Computed values

Calculations on the polar orthorhombic hafnia-structured HfO2(210)–Ir(111) interface with r2SCAN+rVV10 (remark: this method failed a lab check: a work of adhesion's change between two substrates) yield a work of separation of 1.51 J/m^2, an interfacial work of adhesion (bounded above by 2γ of the metal) of 1.51 J/m^2 and a Young–Dupré contact angle of 119 deg.

With r2SCAN+rVV10, we obtain for a film of Pnma PtGe(001) on P21/m HfTe3(001) a work of separation of 0.81 J/m^2, a minimum distance across the interface d_min of 2.71 Å and a contact potential difference (CPD) of -0.42 eV.

Calculations on the KMgF3(110)–Al(001) interface with r2SCAN+rVV10 (remark: this method failed a lab check: a work of adhesion's change between two substrates) yield a work of separation of 0.55 J/m^2, an interfacial work of adhesion (bounded above by 2γ of the metal) of 0.55 J/m^2 and a Young–Dupré contact angle of 123 deg.

With r2SCAN+rVV10, we obtain for a film of Pnma Ni2Si(100) on P2/c LuTaO4(010) (remark: this method failed a lab check: work of separation) a work of separation of 1.20 J/m^2.

Calculations on Pnma TcP3(100) on P2/c ScTaO4(010) with r2SCAN+rVV10 yield a work of separation of 0.82 J/m^2, a minimum distance across the interface d_min of 2.39 Å and an interface dipole Δ of 0.25 eV.

Calculations on a film of Pm-3m FeNi3(111) on Fm-3m Mg2Sn(111) with r2SCAN+rVV10 (remark: this method failed a lab check: work of separation) yield a work of separation of 2.14 J/m^2.

With r2SCAN+rVV10, we obtain for P4/mmm NbIr(100) on C2/m Al2O3(100) (remark: this method failed a lab check: work of separation) a work of separation of 1.38 J/m^2.

Calculations on a film of Fm-3m HoS(100) on I-42d CuBS2(110) with r2SCAN+rVV10 (remark: this method failed a lab check: work of separation) yield a work of separation of 0.97 J/m^2.